DFT results

Crystal  System  Theory  Remark  Minimum Mn-Co distance from the solute [Å]  Minimum Mn-Si distance from the solute [Å]  Bader charge of the Mn solute [e]  Atomic magnetic moment of the Mn solute, Hirshfeld partitioning [μ_B]  V$_{Voronoi}$ of the Mn solute [Å³]
Mn on the Si site at the Si-terminated CoSi$_{2}$(111)/Si-terminated 3C-SiC(111) coincidence interface  most favorable segregation site, 1 solute per 1.10 nm², supercell with 9:13 surface cells, rotation angle 13.9°, in-plane strains in SiC of 1.5% and 1.5%  r2SCAN meta-GGA  an idealized interface, with no sites tried inside the SiC  2.40  2.56  0.68  3.16  13.6